Within LAK, N substituting for O in a stack of amorphous HfO2 sandwiched between TiN(001) electrodes, with 5.2 nm⁻² of excess O (distance to the outermost electrode plane 4.7 Å, interface 1, in am-HfO2, coordination 3 Hf, sheet density 8.6×10¹³ cm⁻²) (remark: one site in one model; includes a wider rearrangement of the stack; not checked against measurements) is found to have a formation energy with EF at the electrode Fermi level, relative to N2 and O2 molecules of 4.26 eV. an extra O atom at an interstitial site in a stack of monoclinic HfO2(001) between TaN(001) electrodes (2.0 Å from the outermost atomic plane of the electrode at interface 2, 7.5×10¹³ cm⁻²) was studied in r²SCAN (remark: one site in one model; not checked against measurements), where its defect formation energy at the electrode Fermi level, referenced to O2 molecules equals -5.98 eV.